Calculated properties

Formula  System  Functional  Remark  IR band intensity per simulation cell (electric field along the surface normal) [km/mol]
SiO<sub>2</sub>(101) (α-cristobalite, 4.9 single silanols/nm²)  band of the rock of CH3 bonded to Si (mixed with the antisymmetric Si-C stretch of CH3 bonded to Si; the 3rd highest in wavenumber of 3 such; 2 modes per cell) at the reacting site before the step O-SiMe3* + MoO2Cl2 → O-MoO2Cl* + SiMe3Cl (earlier: SiMe3(NMe2) binds at O-H and loses NMe2 as HNMe2), computational cell 1.6 nm² in area  rev-vdW-DF2  not checked against measurements; less sure, as it couples to atoms that were held  0.4